Computed values

Within r2SCAN+rVV10//rev-vdW-DF2, the reaction CH3C(CH2)N* → CH3C(CH)N* + H* on Mo(110) (remark: not checked against measurements) is found to have a ΔE_r (each adsorbed species calculated separately) of -0.47 eV. The reaction Mo(cht)(CO)3 → C10H7MoO3* + H* (by C-H scission; Mo(cht)(CO)3 = tricarbonyl(cycloheptatriene)molybdenum) on bare Ru(0001) slab (1.01 nm² supercell) was studied in optB88-vdW//r2SCAN+rVV10 (remark: not checked against measurements; other bonds change too), where its energy of the adsorbed products relative to the separated reactants, with surface annealing equals -3.91 eV.